1. Al0.5Ga0.5Sb/AlAs0.0625Sb0.9375 on GaSb(001): HSE06 + spin-orbit coupling ΔEc (AlAs0.0625Sb0.9375 relative to Al0.5Ga0.5Sb) 0.0477 eV, ΔEv (Al0.5Ga0.5Sb relative to AlAs0.0625Sb0.9375) 0.270 eV, calculated Eg(Al0.5Ga0.5Sb) 1.18 eV, calculated Eg(AlAs0.0625Sb0.9375) 1.50 eV
2. MoFeP (space group #62): DFT-r2SCAN (remark: the magnetic order is undecided) magnetic moment 0.00 μB/atom
3. Ga0.75Al0.25N/Ga0.9375Al0.0625N, (10−10) orientation, at the in-plane lattice constant of GaN: HSE06 + spin-orbit coupling ΔEc (Ga0.9375Al0.0625N relative to Ga0.75Al0.25N) -0.179 eV, calculated Eg(Al0.25Ga0.75N) 3.62 eV, calculated Eg(Al0.0625Ga0.9375N) 3.32 eV
4. Cmce Bi2TeO6(010) on F-43m BeSe(110): r2SCAN+rVV10 with HSE06 band edges ΔEv (Bi2TeO6 relative to BeSe) -1.62 eV, ΔEc (Bi2TeO6 relative to BeSe) -1.99 eV
5. MgGaAlTe4 (space group I-4): r2SCAN+rVV10 adhesion energy per unit area on Ag(001) calculated with r2SCAN+rVV10 0.61 J m-2, excess energy per unit area of the interface with silver (001) at the r²SCAN+rVV10 level 1.20 J m-2, r2SCAN+rVV10 wetting ratio with Ag(001) 0.24
6. Al(110) [Fm-3m]/V3Si(110) [Pm-3n] interface, lattice match 3: r2SCAN+rVV10 work of separation 4.17 J m-2, shortest interatomic distance across the interface 2.49 Å, V_CPD 0.408 eV
7. Ga0.8125Al0.1875Sb/Ga0.3125Al0.6875Sb, (001) orientation, at the in-plane lattice constant of GaSb: HSE06 + spin-orbit coupling ΔEc (Ga0.3125Al0.6875Sb relative to Ga0.8125Al0.1875Sb) 0.314 eV, ΔEv (Ga0.8125Al0.1875Sb relative to Ga0.3125Al0.6875Sb) 0.222 eV, calculated Eg(Al0.1875Ga0.8125Sb) 0.800 eV, calculated Eg(Al0.6875Ga0.3125Sb) 1.34 eV
8. Gd2Ti2O7(110) [Fd-3m]/Cu2SiS3(010) [Cc] interface: r2SCAN+rVV10 with HSE06 band edges (remark: 4f levels left out) ΔEv (Gd2Ti2O7 relative to Cu2SiS3) -2.65 eV, ΔEc (Gd2Ti2O7 relative to Cu2SiS3) -0.669 eV